DFT results

With DFT-r2SCAN, we obtain for ZrTi2AuO [P4/mmm] a mean atoms-in-molecules (AIM) charge on Zr of 1.56 e, a mean atoms-in-molecules (AIM) charge on Ti of 1.19 e, a mean atoms-in-molecules (AIM) charge on Au of -2.37 e and a mean atoms-in-molecules (AIM) charge on O of -1.57 e.
Calculations on ScPd2Ge3 [I4/mmm] with DFT-r2SCAN yield a mean atoms-in-molecules (AIM) charge on Sc of 1.63 e, a mean atoms-in-molecules (AIM) charge on Pd of -0.78 e and a mean atoms-in-molecules (AIM) charge on Ge of -0.02 e.
Calculations on ZnC6H2O4N2·2H2O [P-1] with r2SCAN+rVV10 yield a mean atoms-in-molecules (AIM) charge on Zn of 1.40 e, a mean atoms-in-molecules (AIM) charge on C of 0.97 e, a mean atoms-in-molecules (AIM) charge on O of -1.26 e, a mean atoms-in-molecules (AIM) charge on N of -1.31 e and a mean atoms-in-molecules (AIM) charge on H of 0.49 e.
With r2SCAN+rVV10, we obtain for Y6InAs2Se3 [C2/m] a mean atoms-in-molecules (AIM) charge on Y of 1.73 e, a mean atoms-in-molecules (AIM) charge on In of -1.88 e, a mean atoms-in-molecules (AIM) charge on As of -1.95 e and a mean atoms-in-molecules (AIM) charge on Se of -1.54 e.
Calculations on MnNb4O12 [P1] with r2SCAN+U yield a mean atoms-in-molecules (AIM) charge on Mn of 2.00 e, a mean atoms-in-molecules (AIM) charge on Nb of 2.88 e and a mean atoms-in-molecules (AIM) charge on O of -1.13 e.
With r2SCAN+rVV10, we obtain for Rb6GaAs3 [P21/m] a mean atoms-in-molecules (AIM) charge on Rb of 0.71 e, a mean atoms-in-molecules (AIM) charge on Ga of 0.40 e and a mean atoms-in-molecules (AIM) charge on As of -1.55 e.
With DFT-r2SCAN, we obtain for NH4Y(SO4)2·H2O [P2_1/c] a mean atoms-in-molecules (AIM) charge on N of -1.15 e, a mean atoms-in-molecules (AIM) charge on H of 0.55 e, a mean atoms-in-molecules (AIM) charge on Y of 2.39 e, a mean atoms-in-molecules (AIM) charge on S of 4.10 e and a mean atoms-in-molecules (AIM) charge on O of -1.41 e.
Calculations on scandium arsenide (Sc2As) [P-62m] with DFT-r2SCAN yield a mean atoms-in-molecules (AIM) charge on Sc of 1.17 e and a mean atoms-in-molecules (AIM) charge on As of -2.35 e.
With DFT-r2SCAN, we obtain for Y2ScIn2 intermetallic [P4/mbm] a mean atoms-in-molecules (AIM) charge on Y of 1.49 e, a mean atoms-in-molecules (AIM) charge on Sc of 1.04 e and a mean atoms-in-molecules (AIM) charge on In of -2.01 e.
With DFT-r2SCAN, we obtain for NbV5Cr6 intermetallic [Immm] a mean atoms-in-molecules (AIM) charge on Nb of 0.18 e, a mean atoms-in-molecules (AIM) charge on V of 0.47 e and a mean atoms-in-molecules (AIM) charge on Cr of -0.42 e.
Calculations on Sc4NS [C2/m] with DFT-r2SCAN yield a mean atoms-in-molecules (AIM) charge on Sc of 0.99 e, a mean atoms-in-molecules (AIM) charge on N of -2.09 e and a mean atoms-in-molecules (AIM) charge on S of -1.88 e.
Calculations on Ni4Au2Si7 [C2/m] with DFT-r2SCAN yield a mean atoms-in-molecules (AIM) charge on Ni of -0.81 e, a mean atoms-in-molecules (AIM) charge on Au of -0.49 e and a mean atoms-in-molecules (AIM) charge on Si of 0.60 e.